DFT results

[r2SCAN meta-GGA] Ta6Au5C4 (P-3m1): density = 16.12 g/cm³, energy above competing phases = 36 meV/atom, cohesive energy = 6.79 eV/atom, states at Fermi level = 0.35 per eV per atom
[r²SCAN+rVV10] CsRbTe (F-43m, #216): density = 3.50 g/cm³, energy above competing phases = 47 meV/atom, cohesive energy = 2.57 eV/atom
[vdW-DF3-opt2] Pb3Sn3Se5S (Cm): density = 7.09 g/cm³, energy above competing phases = 30 meV/atom
[r2SCAN meta-GGA] CaYCu4Be3Al3 (C2, #5): density = 4.62 g/cm³, energy above competing phases = 61 meV/atom, cohesive energy = 3.94 eV/atom, states at Fermi level = 0.38 per eV per atom
[r²SCAN+rVV10] zinc dichloride (P42/mnm, #136): density = 3.66 g/cm³, energy above competing phases = 60 meV/atom, cohesive energy = 2.80 eV/atom; vs lab value: ZnCl2 (phase not stated): density 2.91 g/cm³, cohesive energy 789.14 kJ/mol (enthalpy of atomisation at 298.15 K)
[r²SCAN+U+rVV10] CuPd(HCO3)(NO3)3 (P-1, #2): density = 3.16 g/cm³, energy above competing phases = 44 meV/atom
[r²SCAN+U] Ni4GeO6 (P-3m1, #164): density = 6.23 g/cm³, energy above competing phases = 1 meV/atom
[r2SCAN meta-GGA] Cs2BeSiTe2Se2 (C2, #5): density = 4.05 g/cm³, energy above competing phases = 26 meV/atom, cohesive energy = 3.36 eV/atom
[r²SCAN+rVV10] Bi2ZnTiMoO9 (Cm, #8): density = 7.40 g/cm³, energy above competing phases = 131 meV/atom, cohesive energy = 5.09 eV/atom
[r²SCAN+U] La8Mg4Ga2Ge2O23 (P1, #1): density = 6.49 g/cm³, energy above competing phases = 44 meV/atom
[r2SCAN meta-GGA] tantalum monoarsenide (P63/mmc, #194): density = 12.11 g/cm³, cohesive energy = 5.61 eV/atom, states at Fermi level = 0.165 per eV per atom
[r2SCAN meta-GGA] NaNiP (P4/nmm): density = 3.85 g/cm³, cohesive energy = 3.56 eV/atom, states at Fermi level = 0.612 per eV per atom